DFT results

Calculations on the elementary step TaBr<sub>4</sub>* + * → TaBr<sub>3</sub>* + Br* on Al<sub>3</sub>Ta(110) with Al termination with optB88-vdW//rev-vdW-DF2 (remark: the same calculation in rev-vdW-DF2 missed its lab check) yield an activation barrier from the adsorbed reactant of 0.34 eV. With rev-vdW-DF2, we obtain for the reaction cyclo[CH(SiI)CHCHCHCH]* → cyclo[CH(Si)CHCHCHCH]* + I* on Si-terminated TiSi(210) (axes b < c < a) (remark: this method missed its lab check) an activation barrier from the adsorbed reactant of 0.70 eV. Calculations on the dissociation step *Al(CH<sub>3</sub>)<sub>2</sub>ClF → *Al(CH<sub>3</sub>)ClF + *CH<sub>3</sub> on the (110) facet of IrAl terminated by both Al and Ir with optB88-vdW//rev-vdW-DF2 (remark: the same calculation in rev-vdW-DF2 missed its lab check; the saddle has no imaginary mode on a rigid slab; the barrier may be too low, as DFT didn't follow the whole path) yield an activation barrier from the adsorbed reactant of 0.00 eV. With rev-vdW-DF2, we obtain for the dissociation of adsorbed Hf(NH)Br<sub>2</sub> into adsorbed Hf(NH)Br and Br on the Hf/N-terminated HfN(100) surface (remark: this method missed its lab check; the program warned about an electronic state) an activation barrier from the adsorbed reactant of 0.41 eV. Calculations on the elementary step COH* → OH* + C* on NiSi(111) with mixed Ni/Si termination with optB88-vdW//rev-vdW-DF2 (remark: the same calculation in rev-vdW-DF2 missed its lab check) yield an activation barrier from the adsorbed reactant of 0.26 eV. Calculations on the loss of one H atom from adsorbed CH<sub>3</sub>C(O)<sub>2</sub>CHC(CH)O to the Mo(110) surface, leaving CH<sub>3</sub>C(O)<sub>2</sub>CHC(C)O* and H* with RPBE//rev-vdW-DF2 yield an activation barrier from the adsorbed reactant of 1.00 eV. Calculations on the reaction Al(dmap)* → Al* + dmap* on Cu(111) (dmap: 1-dimethylamino-2-propoxide) with RPBE//rev-vdW-DF2 (remark: the saddle has no imaginary mode on a rigid slab; DFT didn't follow the whole path) yield an activation barrier from the adsorbed reactant of 2.95 eV. With rev-vdW-DF2, we obtain for the reaction AlClF2* → AlF2* + Cl* on Al-terminated Al3Ti(110) (remark: this method missed its lab check) an activation barrier from the adsorbed reactant of 0.43 eV and an energy of the transition state relative to the gas-phase reactant of -1.76 eV. With optB88-vdW//rev-vdW-DF2, we obtain for the elementary step Ru(C2H5)F4* + * → RuF4* + C2H5* on Al-terminated RuAl(100) (remark: the same calculation in rev-vdW-DF2 missed its lab check; only an estimate, as no saddle converged) an activation barrier from the adsorbed reactant of 1.73 eV. With r2SCAN+rVV10//rev-vdW-DF2, we obtain for the reaction Ni(cyclo[CCHCHCHCH])(Cp)* → Ni(Cp)* + cyclo[CCHCHCHCH]* on Si-terminated NiSi2(111) (remark: the same calculation in rev-vdW-DF2 missed its lab check) an activation barrier from the adsorbed reactant of 0.24 eV. With optB88-vdW//rev-vdW-DF2, we obtain for the reaction RuO(dmpd)* → Ru(dmpd)* + O* on Ru(10-11) (dmpd: 2,4-dimethylpentadienyl) (remark: the same calculation in rev-vdW-DF2 missed its lab check) an activation barrier from the adsorbed reactant of 0.23 eV. Calculations on the elementary step SiF2I2* → SiFI2* + F* on the Ni-terminated (100) surface of δ-Ni2Si (axes b < a < c) with rev-vdW-DF2 (remark: this method missed its lab check; the path may rise further; only an estimate, as no saddle converged; further bonds break past the saddle) yield an activation barrier from the adsorbed reactant of 0.22 eV and an energy of the transition state relative to the gas-phase reactant of -1.22 eV. Calculations on the dissociation of adsorbed SiI<sub>3</sub>CH<sub>2</sub>CHCH<sub>2</sub> into adsorbed SiI<sub>2</sub>CH<sub>2</sub>CHCH<sub>2</sub> and I on the Co/Si-terminated CoSi(100) surface with optB88-vdW//rev-vdW-DF2 (remark: the same calculation in rev-vdW-DF2 missed its lab check) yield an activation barrier from the adsorbed reactant of 0.20 eV and an energy of the transition state relative to the gas-phase reactant of -2.16 eV. With rev-vdW-DF2, we obtain for C<sub>2</sub>H<sub>5</sub>* → C<sub>2</sub>H<sub>4</sub>* + H* on the Si-terminated tetragonal MoSi<sub>2</sub>(112) surface (remark: this method missed its lab check) an activation barrier from the adsorbed reactant of 1.82 eV. Calculations on loss of a C atom from CCN* to the Ir(111) surface, leaving CN* + C* with RPBE//rev-vdW-DF2 yield an activation barrier from the adsorbed reactant of 1.32 eV. Calculations on the reaction Ta(N(CH3)2)4(NH2)* → Ta(N(CH3)2)4(NH)* + H* on N-terminated ε-TaN(10-11) with r2SCAN+rVV10//rev-vdW-DF2 (remark: the same calculation in rev-vdW-DF2 missed its lab check) yield an activation barrier from the adsorbed reactant of 0.71 eV. With RPBE//rev-vdW-DF2, we obtain for the reaction Al(N(CH3)2)2(iPr-amd)* → Al(N(CH3)2)(iPr-amd)* + N(CH3)2* on Al/Ni-terminated NiAl(110) (iPr-amd: N,N'-diisopropylacetamidinate) (remark: the reactant is unbound in this method, so this means little) an activation barrier from the adsorbed reactant of 0.41 eV. With optB88-vdW//rev-vdW-DF2, we obtain for the reaction SiHF* → SiF* + H* on W(110) (remark: the same calculation in rev-vdW-DF2 missed its lab check) an activation barrier from the adsorbed reactant of 0.04 eV. Calculations on N<sub>2</sub>H<sub>4</sub>* dissociation to 2 NH<sub>2</sub>* on the Rh(111) surface covered with 3.0 CH<sub>2</sub>CHCH<sub>2</sub> per nm² (in-plane cell area 1.01 nm²) with r2SCAN+rVV10//rev-vdW-DF2 (remark: the same calculation in rev-vdW-DF2 missed its lab check on clean surfaces' barriers; the slab's lower magnetic state isn't used) yield an activation barrier from the adsorbed reactant of 0.40 eV, a reverse activation barrier from the separately adsorbed products of 1.99 eV and an energy of the transition state less that on the clean surface, both relative to the gas of 0.46 eV. With optB88-vdW//rev-vdW-DF2, we obtain for SiClN(CH<sub>3</sub>)<sub>2</sub>* → SiN(CH<sub>3</sub>)<sub>2</sub>* + Cl* on the Si-terminated tetragonal WSi<sub>2</sub>(112) surface (remark: the same calculation in rev-vdW-DF2 missed its lab check) an activation barrier from the adsorbed reactant of 0.44 eV. With rev-vdW-DF2, we obtain for the elementary step CH<sub>2</sub>CC* + * → CHCC* + H* on CoSi<sub>2</sub>(111) with Si termination (remark: this method missed its lab check) an activation barrier from the adsorbed reactant of 1.08 eV. Calculations on the reaction Al(Me-amd)(C2H5)2* → Al(Me-amd)(C2H5)* + C2H5* on Al/Sc-terminated Al3Sc(111) (Me-amd: N,N'-dimethylacetamidinate) with rev-vdW-DF2 (remark: this method missed its lab check) yield an activation barrier from the adsorbed reactant of 0.55 eV and an energy of the transition state relative to the gas-phase reactant of -0.89 eV. With RPBE//rev-vdW-DF2, we obtain for HN(CH<sub>3</sub>)<sub>2</sub>(ads) → N(CH<sub>3</sub>)<sub>2</sub>(ads) + H(ads) on Al-terminated θ-phase CuAl<sub>2</sub>(001) an activation barrier from the adsorbed reactant of 1.00 eV and an energy of the transition state relative to the gas-phase reactant of 0.44 eV. Calculations on the formation of Mo(NH<sub>2</sub>)(PF<sub>3</sub>)* and H* from Mo(NH<sub>3</sub>)(PF<sub>3</sub>)* on the Mo/N-terminated β-Mo<sub>2</sub>N(001) slab with r2SCAN+rVV10//rev-vdW-DF2 (remark: the same calculation in rev-vdW-DF2 missed its lab check) yield an activation barrier from the adsorbed reactant of 0.83 eV. Calculations on the reaction CHCHCHCHC* → CCHCHCHC* + H* on Al-terminated γ-TiAl(110) with r2SCAN+rVV10//rev-vdW-DF2 (remark: the same calculation in rev-vdW-DF2 missed its lab check; the slab's lower magnetic state isn't used) yield an activation barrier from the adsorbed reactant of 0.34 eV. With optB88-vdW//rev-vdW-DF2, we obtain for the reaction SiClF3* → SiF3* + Cl* on Si/Ti-terminated C54-TiSi2(131) (axes a < b < c) (remark: the same calculation in rev-vdW-DF2 missed its lab check) an activation barrier from the adsorbed reactant of 0.14 eV and an energy of the transition state relative to the gas-phase reactant of -0.55 eV. Calculations on the reaction AlCpI* → Al(Cp)* + I* on Al/Co-terminated CoAl(110) with RPBE//rev-vdW-DF2 (remark: close to its periodic image, so may depend on the cell's size; an earlier saddle may be higher) yield an activation barrier from the adsorbed reactant of 0.68 eV. Calculations on the loss of one H atom from adsorbed CH<sub>3</sub>NHCH<sub>2</sub>CH<sub>2</sub> to the Ni(111) surface, leaving CH<sub>3</sub>NHCH<sub>2</sub>CH* and H* with rev-vdW-DF2 (remark: this method missed its lab check) yield an activation barrier from the adsorbed reactant of 0.48 eV. With r2SCAN+rVV10//rev-vdW-DF2, we obtain for COH* → OH* + C* on the Si-terminated (011) surface of MnP-type RhSi (b < a < c) (remark: the same calculation in rev-vdW-DF2 missed its lab check) an activation barrier from the adsorbed reactant of 0.93 eV. With r2SCAN+rVV10//rev-vdW-DF2, we obtain for the reaction SiIN(CH3)2* → SiN(CH3)2* + I* on Si-terminated NbSi2(10-12) (remark: the same calculation in rev-vdW-DF2 missed its lab check) an activation barrier from the adsorbed reactant of 0.54 eV. Calculations on the cleavage of one H atom from adsorbed CHCCHCC to form CCCHCC* and H* on the Sc/Si termination of ScSi(010) (axes chosen so that c < a < b) with RPBE//rev-vdW-DF2 yield an activation barrier from the adsorbed reactant of 0.96 eV. With r2SCAN+rVV10//rev-vdW-DF2, we obtain for the reaction CH2CCH* → CH2C* + CH* on Co(0001) (remark: the same calculation in rev-vdW-DF2 missed its lab check) an activation barrier from the adsorbed reactant of 1.34 eV.